Calculated properties

[DFT-r2SCAN] a-In–Ga–Zn–O with cation ratio In:Ga:Zn = 1:3:6, O atom (bonded to 1 In, 2 Ga and 1 Zn at 1.90 to 2.24 Å), defect-free, quenched sample 5 (remark: such values missed their lab check; a learned potential made the glass): ¹⁷O NMR quadrupolar coupling parameter C_Q = 1.92 MHz, EFG asymmetry parameter η = 0.46
[HSE06 on r2SCAN geometries] InP (F-43m), interstitial Cu at the perfect screw dislocation, Burgers vector 1/2⟨110⟩, line along ⟨110⟩, core structure: glide set, reconstructed with a double period, one defect per 16.7 Å of line (remark: the same calculation in r2SCAN missed its lab check in Si; the core shifts or is rebuilt, so it depends on the defects' spacing): defect–dislocation interaction energy at defect charge q = +1, with attraction counted as positive = 0.87 eV
[ωB97X-D3(BJ)] transition state of the gas-phase oxygen transfer Ru(cymene) + N2O → RuO(cymene) + N2, triplet path, step 1 of 2; cymene: p-cymene: imaginary-mode wavenumber (magnitude) = 62 1/cm, d(Ru–N) of the additional bond between the reactants = 2.04 Å, Mayer bond order of the additional Ru–N bond between the two reactants = 0.57, Hirshfeld fragment charge (first reactant) = 0.45 e, total spin population on the atoms of the first reactant = 1.12
[PBEsol + harmonic transition-state theory on rescaled r2SCAN geometries and vibrations] nickel disilicide (NiSi₂) (#225), fluorine hopping between interstitial positions, under 1 bar of F2, as if the solution stayed dilute and no compound formed (remark: not checked against measurements; beyond the dilute limit, so only a formal value): log₁₀[Φ/(atoms m⁻¹ s⁻¹)] at 100 °C = 10.4, log₁₀[Φ/(atoms m⁻¹ s⁻¹)] at 400 °C = 14.0, log₁₀[Φ/(atoms m⁻¹ s⁻¹)] at 800 °C = 15.8
[CCSD(T) with measured sublimation enthalpies and rev-vdW-DF2's formation energy of the solid] reaction Ti(N(CH3)2)4(g) + 9/4 [AlH(CH3)2]2(g) → Al3Ti(s) + 3/2 Al(CH3)3(g) + 4 CH3NCH2(g) + 2 H2(g) + 9/2 CH4(g): heat of reaction at 298 K (ΔH) = 3.15 eV
[HSE06-D3(BJ)//r2SCAN+rVV10] α-cristobalite SiO₂(101) surface with 4.9 single silanol groups/nm², reaction O-AlMe(OiPr)* + OH → O-Al(OiPr)(CH2)* + H2O (hydrogen abstraction by a radical; following O-H* + AlMe2(OiPr) → O-AlMe(OiPr)* + CH4; the grafted Al is bonded to one O and one OH of the surface), 1.63 nm² cell (remark: not checked against measurements; no saddle was found): overall barrier Eb (biggest climb from any state to a downstream state, up to and including desorption) = 0.92 eV
[DFT-HSE06] an O vacancy near the interface of orthorhombic HfO2(100) on amorphous Al2O3, 5.8 Å into the orthorhombic HfO2 from interface 2, at a site bonded to 3 Hf (remark: one site in one model; this method missed its lab check): (+2/+1) charge transition level above the VBM of orthorhombic HfO₂ = 3.69 eV, adiabatic (+2/+1) trap level below the orthorhombic HfO₂ conduction band = 2.35 eV, (+2/+1) charge transition level above the VBM of amorphous Al₂O₃ = 3.12 eV, Ec − E(+2/+1), amorphous Al₂O₃ = 2.31 eV, (+1/0) charge transition level above the VBM of orthorhombic HfO₂ = 4.14 eV, adiabatic (+1/0) trap level below the orthorhombic HfO₂ conduction band = 1.89 eV
[DD-r2SCAN + one-dimensional multiphonon theory with HSE06 coupling] IGZO (InGaZnO₄) (#10), tin incorporated on the gallium sublattice neighboring zinc on the gallium site, with its cations ordered, net spin 1 μB at charge +1 and 0 μB at charge 0 (remark: from an extrapolated curve; near or past the s-wave limit, so it only shows fast capture; such values missed their lab check badly, and real capture can be far faster): σp(T = 300 K) for direct multiphonon capture of a hole at a defect of charge 0 = 5.7e-14 cm²